We ran GGA-PBEsol on Ir3AlY2 (R-3m, No. 166) and found that its E_f is -0.90 eV/atom. We ran LDA on Ga2IrTi5 (I4/mmm, No. 139) (remark: doubtful: it includes the strain energy of another functional's geometry) and found that its E_f is -0.55 eV/atom. We ran MACE-MPA-0 (machine-learned potential) on lutetium tantalate (C2/m, No. 12) and found that its E_f is -3.44 eV/atom. When Ni3MnSe4 (P-43m, No. 215) is calculated with r²SCAN, the E_f is -0.36 eV/atom. We ran LDA on Ag2Ca3F8 (P2/m, No. 10) (remark: doubtful: it includes the strain energy of another functional's geometry) and found that its E_f is -3.04 eV/atom. When IrCaP (I4_1md, No. 109) is calculated with vdW-DF2 (remark: doubtful: it includes the strain energy of another functional's geometry), the E_f is -0.97 eV/atom. When InAl7Pt6Si (P1, No. 1) is calculated with GGA-PBEsol, the E_f is -0.86 eV/atom. When Fe4RuZr5 (P4/mmm, No. 123) is calculated with MS0 (remark: doubtful: it includes the strain energy of another functional's geometry), the E_f is -0.38 eV/atom. We ran SOGGA on InZnLa6 (I4/mmm, No. 139) (remark: doubtful: it includes the strain energy of another functional's geometry) and found that its E_f is -0.15 eV/atom. We ran HSE on Au3YCa2 (Cmmm, No. 65) (remark: doubtful: it includes the strain energy of another functional's geometry) and found that its E_f is -0.78 eV/atom. We ran r2SCAN+D3(BJ)-ATM on In3Al2AsSb4 (I-4m2) and found that its E_f is -0.24 eV/atom. We ran rMS-RPBEl on YSc4 (I4/mmm) (remark: doubtful: it includes the strain energy of another functional's geometry) and found that its E_f is 0.08 eV/atom. We ran HSE on Sr2BaNa3AsSb2 (Amm2, No. 38) and found that its E_f is -0.97 eV/atom. We ran BLYP on Ti4Fe2Ir4Pd2Zn3Ga (Fmm2) (remark: doubtful: it includes the strain energy of another functional's geometry) and found that its E_f is -0.54 eV/atom. We ran GGA-PBEsol on TiHf3Sr4O11 (Pm, No. 6) and found that its E_f is -3.21 eV/atom. We ran r²SCAN on Ba2MgCd (P4/mmm) and found that its E_f is -0.19 eV/atom. We ran r²SCAN on LaAg3Al (I4mm) and found that its E_f is -0.24 eV/atom. We ran PET-OMAD-S (machine-learned potential) on HgCu2SiS2Se2 (Fmm2, No. 42) and found that its E_f is -0.36 eV/atom. When Rb2TiF5 (Immm) is calculated with SevenNet-l3i5 (machine-learned potential), the E_f is -3.16 eV/atom. We ran PET-OMat-S (machine-learned potential) on Cu4Lu3YC4 (I-42m, No. 121) and found that its E_f is -0.24 eV/atom. When Ga2NbTa3 (Amm2, No. 38) is calculated with N12, the E_f is -0.19 eV/atom. When strontium metavanadate (C2/m, No. 12) is calculated with HSE (remark: doubtful: it includes the strain energy of another functional's geometry), the E_f is -2.64 eV/atom. When an ultrathin sheet of Sn4HfS9Se (Cm, No. 8) (layer count 1) is calculated with SG4 (remark: doubtful: it includes the strain energy of another functional's geometry), the E_f is -0.61 eV/atom. When CsHBr2 (I4/mcm, No. 140) is calculated with vdW-DF3-opt2, the E_f is -1.27 eV/atom.